We ran r²SCAN on N on Si's site near the interface of SiO2 on Si0.75Ge0.25(001) strained to Si (3.8 Å from interface 1 on the Si0.75Ge0.25 side) (remark: one site in one model; one charge is only metastable; the same calculation in HSE06 missed its lab check) and found that its ε(+1/0) − E_VBM, Si0.75Ge0.25 is -0.48 eV. We ran r²SCAN on N on Si's site near the interface of pseudomorphic Si0.75Ge0.25 on Si(001) (7.9 Å into the Si0.75Ge0.25 from interface 1) (remark: one site in one model; the same calculation in HSE06 missed its lab check) and found that its ε(0/-1) − E_VBM, Si0.75Ge0.25 is 0.35 eV. When interstitial H near the interface of HfO2/SiO2 on Si0.75Ge0.25(001) strained to Si (1.3 Å into the amorphous SiO2 from interface 1, the upper (001) face of Si0.75Ge0.25 against SiO2, bonded to 1 Si at charge +1, bonded to 1 Si at charge -1) is calculated with HISS (remark: one site in one model; a metastable level in HSE06; its rebonding leaves an atom further out short of a bond; not converged with the cell's size; the same calculation in HSE06 missed its lab check), the ε(+1/0) − E_VBM, Si0.75Ge0.25 is 0.17 eV.